r2SCAN with HSE06 band edges predicts that Pb on Na's site in NaPbB5O9 (P21/c) (in the growth that favours it most) (remark: further charges may be stable) has a ΔH$_f$ (E$_F$ = E$_{VBM}$ + E$_g$/2) of 0.38 eV.